- CoNi2Cu2Al5 [P4mm], Zn substituting for Cu (next to 8 Al, 5 Cu and 1 Ni), 1 in 8: r2SCAN density of states within about 0.4 eV of the Fermi level 0.308 states/eV per atom, spin polarisation near the Fermi level -0.04 %, largest spin moment on one atom 0.830 μB